Calculated properties

Within r2SCAN, Na<sub>4</sub>Ca(CN<sub>2</sub>)<sub>3</sub> in Im-3m, cubic is found to have an atomic volume of 13.3 Å³ per atom.
Mg<sub>3</sub>Sb<sub>2</sub> in R-3c, rhombohedral was studied in r2SCAN+rVV10, where its net spin moment equals 0.00 Bohr magnetons per atom.
Within r2SCAN, Co<sub>2</sub>RhS<sub>4</sub> in Imma, orthorhombic is found to have a formation energy from the elements of -0.57 eV/atom.
HfTi<sub>2</sub>O<sub>6</sub> in P2<sub>1</sub>/c, monoclinic (nonmagnetic calculation) was studied in HSE06, where its computed E<sub>g</sub> equals 4.18 eV.
Cu<sub>3</sub>In in I4/mmm, tetragonal was studied in LDA, where its atomic volume equals 13.1 Å³ per atom.
GeSiO4 in Cmmm (temperature: 300) was studied in HSE06, where its lattice thermal conductivity along the most conductive direction at room temperature from the Boltzmann transport equation with HSE06 equals 70.44 W m-1 K-1, its HSE06-BTE average κ<sub>lat</sub> at room temperature with no isotope scattering equals 57.03 W m-1 K-1, its proportion of heat-carrying phonon scattering due to 4-phonon interactions at room temperature (Peierls-Boltzmann equation, HSE06 hybrid functional) equals 2.4 %, its mean free path above which phonons carry half of the heat at room temperature (Boltzmann transport, HSE06) equals 67.8 nm, its HSE06 lattice thermal conductivity in the a direction at room temperature from the phonon BTE equals 42.84 W m-1 K-1 and its κ<sub>ph</sub>,b (300 K, HSE06 BTE) equals 50.39 W m-1 K-1.
Hf3Rh2Pd5Ag10 in P4/mmm was studied in r2SCAN, where its ρ(300 K) for 8 nm × 8 nm wire from r2SCAN equals 23.8 micro-ohm cm.
Within r2SCAN, the (0001) face of Rb<sub>2</sub>Mo<sub>3</sub>O<sub>9</sub>(TeO<sub>3</sub>) in P31c, trigonal is found to have a γ<sub>surf</sub> of 0.34 J/m².
Within r2SCAN, Zr<sub>3</sub>TiTa<sub>16</sub>N<sub>24</sub> in P312, trigonal is found to have an atomic volume of 11.2 Å³ per atom.
Ta<sub>2</sub>W<sub>3</sub>Si<sub>10</sub> in Cccm, orthorhombic was studied in r2SCAN, where its atomic volume equals 13.8 Å³ per atom.
Lu<sub>2</sub>Sc<sub>2</sub>Te<sub>3</sub>Se<sub>2</sub>S<sub>2</sub> in P-1, triclinic was studied in r2SCANh, where its net spin moment equals 0.00 Bohr magnetons per atom.
Within r2SCAN+U, PbCu<sub>2</sub>O<sub>4</sub> in I4<sub>1</sub>/a, tetragonal is found to have a crystal density of 8.67 g/cm³ and a formation energy ΔE<sub>cp</sub> relative to the most competing phases of 10 meV atom⁻¹.
Within r2SCAN, rutile-type IrO<sub>2</sub> is found to have a shear modulus G of 109 GPa and a Young's modulus E of 290 GPa.
CoCu6Ga3 in P4/mmm was studied in r2SCAN, where its second-largest principal plasma energy ħω_p as a fraction of the largest equals 1, its planar-surface α<sub>s</sub> equals 29 %, its daylight transmittance at a film thickness of 10 nm equals 41 %, its negative of the ratio of the real to the imaginary part of the permittivity at 555 nm equals 0.73, its reflectance at 555 nm equals 60 % and its reflectance contrast between polarisations at 555 nm equals 6 points.
Within r2SCAN+rVV10, Se<sub>5</sub>S in P2/c, monoclinic is found to have a formation energy from the elements of 0.04 eV/atom.
Na<sub>7</sub>Ge<sub>3</sub>Se<sub>7</sub> in P-1, triclinic was studied in r2SCAN+rVV10, where its shear modulus G equals 10 GPa and its Young's modulus E equals 28 GPa.